Simulation summary

CH$_{3}$CH$_{2}$CH(a) → CH$_{3}$CH$_{2}$C(a) + H(a) on the Rh(111) facet was studied in rev-vdW-DF2 (remark: this method missed its lab check), where its barrier height from the adsorbed reactant to the transition state equals 0.02 eV. Within r2SCAN+rVV10, the reaction O-H* + APTES → O-Si(OEt)2(C3H8N)* + EtOH (APTES = (3-aminopropyl)triethoxysilane) on a-SiO$_{2}$ (4.1 OH/nm²) (1.45 nm² periodic slab model) (remark: this method missed its lab check on barriers; a lower path may exist; one patch of a glass that a learned potential made; the slab has a lower form) is found to have a barrier height measured from the adsorbed state of 1.12 eV and an apparent activation energy relative to the separated reactants of -0.64 eV. Within PBEsol on r2SCAN geometries, vacancy-assisted Ti migration in CoSi$_{2}$ in Fm$\bar{3}$m, cubic (replacing cobalt, paired with a vacancy on the Co sublattice, rich limits from elemental solids or vacancy formation energy falling to zero, secondary compounds ignored) (remark: the same calculation in r2SCAN missed its lab check; an upper bound; diffusion in real samples may be far faster) is found to have a diffusion activation energy at the equilibrium vacancy concentration under Co-rich conditions of 3.48 eV and a diffusion activation energy at the equilibrium vacancy concentration under Si-rich conditions of 1.75 eV. SiClI$_{3}$ on Si-terminated NbSi$_{2}$(10$\bar{1}$2) was studied in rev-vdW-DF2 (remark: this method missed its lab check), where its E$_{ad}$ (negative = bound) equals -0.85 eV and its formation energy ΔE$_{f}$ with respect to gaseous HCl, SiH$_{4}$, HI and H$_{2}$ equals -3.60 eV. Within rev-vdW-DF2, a parallel bilayer of MoSi2N4 in AbBcBbA AbBcBbA stacking (stacking listed bottom to top, anions in uppercase) (remark: not checked against measurements; sensitive to the choice of valence shells) is found to have an energy relative to AbBcBbA BcCaCcB stacking of 56.58 meV per unit cell and a vdW gap d$_{vdW}$ (atomic plane to atomic plane) of 3.474 Å. Within rev-vdW-DF2, Ru in place of one Al atom 5.4 Å below the Al-terminated Al3Ti(110) surface is found to have a height h of Ru above the top atoms of the bare surface of -5.36 Å, a displacement Δr of Ru from its nominal lattice site of 0.03 Å, a nearest Ru–Al separation of 2.67 Å, a nearest Ru–Ti separation of 2.75 Å, a net charge on ruthenium (Bader partitioning) of -2.28 e and a Δr$_{max}$ (host atoms) of 0.10 Å. Within r2SCAN with HSE06 band edges, Ti in an interstitial position (Ti$_\text{i}$) in zinc-blende BN (remark: a lower state may be missing; not converged with the cell's size; less sure for a partly filled d or f shell; the host's gap may be too narrow) is found to have a charge-state transition level (0/1-) referenced to the VBM of 5.32 eV and a charge-state transition level (0/1-) under the CBM of 0.47 eV. Within rev-vdW-DF2//r2SCAN+rVV10, the reaction O-H* + Ru(EtCp)2 → O-Ru(EtCp)* + EtCpH (Ru(EtCp)2 = bis(ethylcyclopentadienyl)ruthenium) at a full inhibitor layer of trimethoxy(propyl)silane (bound by Si(nPr)(OMe)3 + H* → SiC5H13O2* + CH4O; 2.3 per nm²) on m-ZrO$_{2}$($\bar{1}$11) hydroxylated with 4.5 bridging OH nm⁻² (1.33 nm² periodic slab model) (remark: not checked against measurements; from a constrained structure, not a true saddle) is found to have an apparent activation energy relative to the separated reactants of 4.29 eV, a barrier height measured from the adsorbed state of 4.86 eV and a transition-state destabilization by the inhibitor (positive if raised), inhibited minus uninhibited surface at their respective best sites of 3.41 eV. Ru on the Al site (RuAl) in sapphire (Al$_{2}$O$_{3}$) (most stable geometry for each charge state) was studied in r²SCAN (remark: the supercell may bias an open shell's anisotropy; not checked against measurements), where its lowest principal value of the force dipole tensor at defect charge q = 0 (positive when it dilates the crystal) equals 10.0 eV, its median of the three elastic dipole tensor eigenvalues for the defect with charge 0 (positive when the crystal tends to expand) equals 10.8 eV and its P$_{1}$ in the 0 charge state (elastic dipole principal values ordered P$_{1}$ ≥ P$_{2}$ ≥ P$_{3}$, positive for dilatation of the crystal) equals 10.8 eV. A surface Zn atom (bonded to 3 O, and to C of the adsorbate; 1.7 Å below the adsorbate-free surface's top heavy atom) beside reacted AlMe3 (split into C2H6Al (on O and Zn) and CH3 (on In)) on bare amorphous InGaZnO4 (coverage 0.86 per nm²) was studied in HSE06 ΔSCF on r2SCAN+rVV10 geometries (remark: its lab check passed, but had no case like this; one small patch, and a learned potential made the glass; other products may be lower), where its Zn 2p3/2 binding energy shift relative to the substrate peak equals 0.87 eV. interstitial C at the asymmetric 22° grain boundary (10 -9 -1 7)/(5 -11 6 7) in hcp Ru (site ranked 53 of 101 from the most stable by a learned potential, 0.84 solute atoms per nm²) was studied in r²SCAN, where its minimum C-Ru internuclear distance equals 1.96 Å, its net atomic charge of the C solute from Bader analysis equals -0.81 e and its atomic volume of the C solute (Voronoi) equals 9.3 Å^3. A surface Al atom (bonded to 3 N, and to O of the adsorbate; level with the adsorbate-free surface's top heavy atom; Al-N 1.84 to 1.89 Å, Al-adsorbate O 1.83 Å) beside reacted acetic acid (split into C2H3O2 (on Al) and H (on N)) on clean (10$\bar{1}$0)-oriented AlN surface (coverage 1.08 × 10¹⁴ cm⁻²) was studied in r2SCAN ΔSCF on r2SCAN+rVV10 geometries (remark: its lab check passed, but had no case like this; other products may be lower), where its Al 2p3/2 binding energy shift relative to the substrate peak equals 1.07 eV, its initial-state component of the Al 2p3/2 binding energy shift with respect to the substrate line equals 0.74 eV and its Al 2p3/2 final-state shift vs. the substrate line equals 0.33 eV. Within HISS, N on Si's site in beta-Si3N4 in P63/m (net spin 0 μB at charge -3 and 1 μB at charge -4, in a metastable form at charge -3) (remark: one charge is never the lowest (negative U); the same atoms are lower as another defect; an unsure charge correction; this method missed its lab check) is found to have a charge-state transition level (3-/4-) referenced to the VBM of 4.72 eV and a charge-state transition level (3-/4-) under the CBM of 1.90 eV. Within HSE06 on r2SCAN geometries, an In atom (bonded to 6 O at 2.12 to 2.29 Å) in amorphous indium-gallium oxide (1:2 In:Ga) (defect-free, melt-quenched sample 2) (remark: such values missed their lab check, which had only other elements; a learned potential made the glass) is found to have a ¹¹⁵In NQCC (C_Q) of 208 MHz. Within r2SCAN + T-matrix and Boltzmann transport, Rh on Si's site in 4H-SiC in P63mc (4H polytype, hexagonal (h) Si site, charge +1, no free-carrier scattering, 1e20 defects/cm³) (remark: this method missed its lab check on dopants that give free carriers; the defect's scattering is probably a little low) is found to have a lattice thermal conductivity perpendicular to the c axis at room temperature of 180 W/(m·K) and a lattice thermal conductivity along the c axis at room temperature of 157 W/(m·K). Al(CH3CH(CH2)CH3)2(EtCp) adsorbed on Al-terminated RuAl(100) was studied in r2SCAN+rVV10//rev-vdW-DF2 (remark: the same calculation in rev-vdW-DF2 missed its lab check on binding energies), where its harmonic-oscillator adsorption free energy at 10 Pa, 200 °C equals -0.36 eV, its harmonic-oscillator adsorption free energy at 10 Pa, 300 °C equals -0.03 eV and its harmonic-oscillator adsorption free energy at 10 Pa, 400 °C equals 0.30 eV. Within r2SCAN+rVV10 with PBEsol's Born charges and ε∞, a rutile TiO$_{2}$ supercell (8 formula units) containing 1 interstitial H plus 1 Al substituting for Ti (lowest-energy config. found, (110) film strained to match MoO$_{2}$, s.g. P1, ideal rutile axes a ≤ b, monodomain, 0 K, const. strain) (remark: this method missed its lab check; undoped rutile TiO2 comes out much too soft) is found to have an out-of-plane ε$_{r}$ between E = −1 and +1 MV/cm of 50.2, a field-induced polarization perpendicular to the film at 1 MV/cm, for the stiffer field polarity of 4.05 μC cm⁻² and a volumetric energy storage density (ESD) at 1 MV/cm across the film thickness in the stiffer bias polarity of 1.98 J/cm³. a freestanding anatase (I41/amd) TiO$_{2}$ (110) slab with 18 cation layers (no adsorbates) was studied in HSE06 on r2SCAN+rVV10 geometries (remark: not checked against measurements; these methods wrongly put other TiO2 phases below rutile), where its energy relative to bulk rutile (P42/mnm) equals 125.7 meV per cation and its bulk energy of the corresponding polymorph with respect to rutile (P42/mnm) equals -91.7 meV per cation. Within r²SCAN, the Si_Cu-N_i pair in Cu in Fm$\bar{3}$m, cubic (108-site supercell, pair distance 1.73 Å, no shared host neighbors, N coordinated to 5 Cu) is found to have a shortest nitrogen-copper distance of 1.96 Å. A surface O atom (bonded to 2 Hf, and to Hf of the adsorbate; 0.7 Å below the adsorbate-free surface's top heavy atom) beside the adsorbed product of the step O-Hf(NEtMe)3* + H2O → O-Hf(NEtMe)2(OH)* + HNEtMe (earlier: Hf(NEtMe)4 binds at O-H and loses NEtMe as HNEtMe) on (001)-oriented monoclinic HfO$_{2}$ after surface hydroxylation (7.6 × 10¹⁴ OH/cm² in bridging sites) (coverage 0.95 × 10¹⁴ cm⁻²) was studied in r2SCAN ΔSCF on r2SCAN+rVV10 geometries (remark: its lab check passed, but had no case like this; the product may have lower forms), where its BE(O 1s) relative to E$_{vac}$ of the surface prior to adsorption (single-line experimental calibration) equals 534.79 eV, its O 1s binding energy shift relative to the substrate peak equals -0.51 eV, its initial-state component of the O 1s binding energy shift with respect to the substrate line equals -0.55 eV and its O 1s final-state shift vs. the substrate line equals 0.04 eV. A freestanding [010]-oriented nanowire, 1.28 nm in diameter, of NiSi in Pnma, orthorhombic (36 atoms per unit cell, composition Ni$_{18}$Si$_{18}$, T = 300 K, transport along the wire axis) was studied in PBEsol on rescaled r2SCAN geometries (remark: not checked against measurements), where its ballistic conductance at E − E$_{F}$ = -0.2 eV equals 8.58 G₀, its ballistic conductance at E − E$_{F}$ = -0.1 eV equals 8.26 G₀, its ballistic conductance at E − E$_{F}$ = +0.1 eV equals 7.53 G₀ and its ballistic conductance at E − E$_{F}$ = +0.2 eV equals 7.46 G₀. Within r2SCAN-D4//PBE0-D3(BJ), the gas-phase reaction BMe2(OPh) → BMe2 + OPh (remark: not checked against measurements) is found to have a bond dissociation enthalpy (BDE) at 298 K of 460.1 kJ mol⁻¹. A defect pair of a Ga-site vacancy and H in an interstitial position (V$_\text{Ga}$–H$_\text{i}$) in GaP (most stable geometry for each charge state) was studied in HSE06 (remark: not checked against measurements), where its ε(-1/-2) − E$_{VBM}$ at ΔV/V = -1.5% (hydrostatic) equals 0.773 eV, its ε(-1/-2) − E$_{VBM}$ at ΔV/V = +1.5% (hydrostatic) equals 0.811 eV, its E$_{v}$-referenced -1/-2 charge-state transition energy at +2% biaxial strain in the (001) plane, most favourable orientation equals 0.728 eV, its CTL (-1/-2) from the valence band edge at -1% strain, [110] uniaxial loading, most favourable orientation equals 0.742 eV and its CTL (-1/-2) from the valence band edge at +1% strain, [110] uniaxial loading, most favourable orientation equals 0.784 eV. Within PBEsol, a 2-atom Pt cluster on bare wurtzite ZnO(10-10) (unreacted with the surface) (remark: the same calculation in r2SCAN+rVV10 missed its lab check) is found to have an energy of the heaped or upright form less the flat-lying form of 0.91 eV. O$_{3}$ on the clean bixbyite Y$_{2}$O$_{3}$(111) surface (non-dissociative adsorption, θ = 0.52 nm⁻²) was studied in rev-vdW-DF2//r2SCAN+rVV10 (remark: its spin isn't that in which it was relaxed; the gap nearly closes, so it's sensitive to the cell and method), where its energy of adsorption, negative when adsorption is favorable equals -1.59 eV. Within optB88-vdW//rev-vdW-DF2, the surface reaction Mo(CH$_{3}$)Cl_ads → MoCl_ads + CH$_{3}$_ads over Mo(110) (remark: the same calculation in rev-vdW-DF2 missed its lab check) is found to have a barrier height from the adsorbed reactant to the transition state of 0.84 eV. dissociation of adsorbed SiHCl$_{2}$ into SiCl$_{2}$* and H* on Si-terminated C54 TiSi$_{2}$(111) was studied in optB88-vdW//rev-vdW-DF2 (remark: not checked against measurements), where its ΔE$_{rxn}$ (species adsorbed separately) equals -0.07 eV. gaseous AgCl(NH3) (name: amminechlorosilver) was studied in ωB97M-V without VV10//ωB97X-D3(BJ), where its electric dipole moment equals 9.75 D. Within LDA, zinc blende AlN co-doped with 4.17% Mg and 4.17% Ti on the cation sites (fully relaxed Al$_{44}$Mg$_{2}$Ti$_{2}$N$_{48}$ supercell, one special quasi-random structure) (remark: not checked against measurements) is found to have an a-axis lattice parameter of 4.363 Å. Within r2SCAN-D4//PBE0-D3(BJ), the gas-phase reaction Mg(acac)2(NH2Me) → Mg(acac)2 + MeNH2 (acac: acetylacetonato) (remark: not checked against measurements) is found to have a bond dissociation enthalpy (BDE) at 298 K of 62.8 kJ mol⁻¹. Within harmonic transition-state theory on RPBE//rev-vdW-DF2, the dissociation of adsorbed NH$_{3}$ into adsorbed NH$_{2}$ and H on NH-precovered Ir(111) (7.8 NH per nm²) (periodic surface cell of 1.03 square nanometres) (remark: the reactant is unbound in this method, so this means little) is found to have a 200 °C forward rate constant, log10(k/s⁻¹) of 1.0, a 300 °C forward rate constant, log10(k/s⁻¹) of 3.0 and a 400 °C forward rate constant, log10(k/s⁻¹) of 4.4. ordered ZrSb$_{0.5}$P$_{0.5}$ in P6$_{3}$/mmc, hexagonal (relaxed using the r2SCAN functional) was studied in r2SCAN + spin-orbit coupling + Boltzmann transport with a constant mean free path (remark: the same calculation in r2SCAN missed its lab check), where its ordinary Hall effect (OHE) coefficient in a weak a-axis magnetic field at 295 K (negative for electrons) equals -17.3 ×10⁻¹⁰ m³/C, its weak-field ordinary Hall constant at 295 K for a c-axis field (positive if hole-like) equals -7.53 ×10⁻¹⁰ m³/C and its ordinary R$_{H}$ at 295 K (low-field limit, directional average, negative if electron-like) equals -14.1 ×10⁻¹⁰ m³/C.